First-principles data

formula & space group & method & result \\
\hline
hexagonal BaVS3 & P63/mmc & DFT (r2SCAN) & mean Bader basin volume V_Bader of Ba 26.1 Å^3; mean Bader basin volume V_Bader of V 8.8 Å^3; mean Bader basin volume V_Bader of S 25.8 Å^3 \\
C14H10CdN6S2 & P-1 & r2SCAN+rVV10 shifted to the HSE06 gap & principal refractive index at 589 nm (30° from b) 1.75; refractive index at 589 nm at 9° to the c axis 1.89; refractive index n at 23° from [100] (λ = 589 nm) 2.58 \\
KVCl4 & I-4 & r2SCAN+U+rVV10 & mn* parallel to the (001) plane 7.1 mₑ; effective electron mass in the c direction 13 mₑ \\
Ca8Pt2Sn & C2/m & DFT (r2SCAN) & 3d-projected local density of states at the Fermi level per eV per calcium atom 0.37; 5d-projected local density of states at the Fermi level per eV per platinum atom 0.065; 5s-projected local density of states at the Fermi level per eV per tin atom 0.018; 5p-projected local density of states at the Fermi level per eV per tin atom 0.35 \\
Ta3Ga2N & P4132 & DFT (r2SCAN) & compression modulus 228 GPa \\
BaTaSe3 & P21/c & r2SCAN+rVV10 & mean Bader basin volume V_Bader of Ba 27.7 Å^3; mean Bader basin volume V_Bader of Ta 15.0 Å^3; mean Bader basin volume V_Bader of Se 31.6 Å^3 \\
Ta4Rh5Ga & Pmmm & DFT (r2SCAN) & mean imaginary part of the interband dielectric function from 800 to 2500 nm 36 \\
TaRuS4 & Amm2 & r2SCAN+rVV10 & volume-normalised absorption cross-section of a small spherical particle in water over 400–700 nm 8.1 μm²/μm³; volume-normalised absorption cross-section of a small spherical particle in water over 700–1350 nm 2.0 μm²/μm³ \\